When an O atom (bonded to 3 In and 1 Ga; 3.04 Å from the defect) (the lower in coupling of 2 such) at an O vacancy holding one H (charge +1; as H on metal; the missing O was bonded to 2 Ga and 1 Zn; nearest metals Ga at 1.8 Å, Ga at 2.1 Å, Zn at 2.7 Å, In at 3.6 Å and In at 3.9 Å) in low-density a-InGaZnO₄ (ρ = 5.24 g/cm³) is calculated with HSE06 on r²SCAN geometries (remark: such values missed their lab check; a learned potential made the glass), the ¹⁷O quadrupole coupling constant (C_Q) is -2.28 MHz. When H2S adsorbed on GaN(0001), with H on three in four of the top Ga atoms (coverage 0.95 × 10¹⁴ cm⁻², molecular state) is calculated with ωB97M-V//r²SCAN+rVV10 (remark: not checked against measurements; the slab has an unscreened polarization field), the adsorption energy (negative if bound) is -1.24 eV.